First-principles data

r2SCAN+rVV10 run on F6PtTa [No. 12] finished: formation energy = -2.47 eV per atom
MACE-MPA-0 (machine-learned potential) run on Co2MnNi9 [No. 139], 67% unlike-species pairs, I4/mmm ordering finished: formation energy = -0.03 eV per atom